Within r2SCAN+U+rVV10, Fr2MnI6 (Fm-3m) is found to have a size of the spin moment per manganese atom with spin-orbit interaction included of 4.20 μ_B and a total spin moment M_spin with spin–orbit coupling (SOC) of 3.44 μB per formula unit.

RbPu2SbS8 (Cm) was studied in r2SCAN+rVV10, where its size of the spin moment per plutonium atom with spin-orbit interaction included equals 3.83 μ_B and its total spin moment M_spin with spin–orbit coupling (SOC) equals 7.72 μB per formula unit.